Crystal; Space group; Case; experiment; Method; Magnetic moment [μB/atom]
K2MnGeF6; No. 148; 120° spiral magnetic order; -; DFT-PBEsol; 0.00
FeNiPt6; I4/mmm; -; -; DFT-PBEsol; 0.72
VPtSe2Te2; -; freestanding sheet, same cell size and shape as TaPtSe2Te2; -; DFT-PBEsol; 0.15
Fe2Co7Pt3; No. 8; -1% biaxial strain parallel to (001); -; DFT-HSE06; 1.76
Pt2CoAl2; I4/mmm; on the lattice of Ru2CoAl2; -; TASK; 0.39
FeAg3F7; No. 65; strained +1.8% in shear between [100] and [001]; -; DFT-r2SCAN; 0.36
Mn2Co3Si; No. 65; +3% biaxial strain parallel to (001); -; BEEF-vdW; 1.50
Fe4Cd3Ge; P4/mmm; -; -; DFT (LDA); 0.86
Fe2Si; No. 164; uniaxially strained by +0.8% along [0001]; -; DFT-PBEsol; 0.67
Ta3Nb4Fe; No. 123; alternating spin-up and spin-down (110) planes; -; DFT-r2SCAN; 0.00
Pt3PdFe4; No. 99; -; -; DFT-r2SCAN; 1.74
MnAl; No. 123; uniaxially strained by +3% along [110]; -; PBEsol+SOC; 1.12
RbMnSe2; No. 119; -; -; DFT (LDA); 0.99
double perovskite Sr2FeMoO6; No. 139; -; saturation moment per atom = 0.3 μB (double perovskite, polycrystal, reduced by Fe/Mo antisite disorder); DFT-PBEsol; 0.40
CoPtCu5; No. 160; -2.4% biaxial strain parallel to (0001); -; DFT-r2SCAN; 0.26
Fe3Pt2PdNi6; Pmm2; -; -; vdW-DF-cx; 1.14